[r2SCAN meta-GGA] Zr4InN2 (space group Cmcm), interstitial B: binding energy of a single interstitial B atom = -1.78 eV, volume change on inserting one B atom = 9.0 Å^3, net cell magnetic moment change ΔM for one added B atom = 0.00 μB
[the study of a defect (r²SCAN+rVV10, against HSE06's band edges)] chalcopyrite MgGeSb2, Al_Ge: energy of formation of the defect with the Fermi energy at the gap centre, in the growth limit that favours it = -0.10 eV
[r2SCAN meta-GGA] Gd7GaMo12O48 (space group Cm): mass density = 4.43 g/cm3, energy relative to the most stable decomposition products = 24 meV atom⁻¹, cohesive energy E_c = 6.05 eV atom⁻¹
[r²SCAN+rVV10] Zr4SiC2 (space group Cmcm, No. 63): bulk modulus = 171 GPa
[r²SCAN+U] CaThV2O8 (space group I-4m2), (100) surface: ΔE_H* (anion site) = -0.08 eV
[G0W0 with spin-orbit coupling] ZrGe2O6 (space group P4_2/mnm, No. 136): theoretical E_g = 5.01 eV
[r2SCAN meta-GGA] tantalum niobium boride (Ta3Nb2B6) (space group Cmmm, No. 65): cell volume per atom = 10.7 Å³ per atom
[r2SCAN meta-GGA] intermetallic Ni2AuAl (space group P4/mmm, No. 123), (212) facet, no spin: work function Φ = 4.75 eV